{"formula": "addition channel of the gas-phase CrO2Cl2 + N2H4 reaction leading to CrO(NH2NH)(OH)Cl2", "xc": "ωB97M-V on a saddle from the learned potential OrbMol-v2", "remark": "not checked against measurements; DFT didn't confirm this saddle", "singlet TS electronic energy with respect to the isolated reactants [kJ/mol]": 40.8}
{"formula": "gas-phase oxidative addition of Cl2 to MoCl4 to form MoCl6", "xc": "r2SCAN-D4 on a saddle from the learned potential OrbMol-v2", "remark": "not checked against measurements; DFT didn't confirm this saddle", "singlet TS electronic energy with respect to the isolated reactants [kJ/mol]": 14.4}
{"formula": "gas-phase oxidative addition of CH3OH to CoCl2 to form CoH(CH3O)Cl2", "xc": "PBE0-D3(BJ) on a saddle from the learned potential OrbMol-v2", "remark": "not checked against measurements; DFT didn't confirm this saddle", "transition-state electronic energy relative to the separated reactants (quartet path) [kJ/mol]": 209.9}